First-principles data

Within PET-OMat-S (machine-learned potential), Li$_2$InSb (space group P4/mmm) (under biaxial strain of +0.8% in the (001) plane) is found to have an energy relative to the unstrained structure of 0.602 meV per atom and a ⟨σ$_∥$⟩ (tension positive) of 0.549 GPa. Al2AsSb (space group R3m) (-1% uniaxial strain along [11-20]) was studied in PET-MAD-S 1.6 (machine-learned potential), where its energy relative to the unstrained structure equals 0.720 meV per atom and its uniaxial stress σ (positive in tension) equals -0.855 GPa.